crystal	symmetry	theory	remark	mixing enthalpy with respect to F-43m TiIrCo4 and F-43m AlIrCo4 [meV atom⁻¹]
cubic AlCo16Ir4Ti3	P-43m, #215	revTPSS	doubtful: it includes the strain energy of another functional's geometry	1.678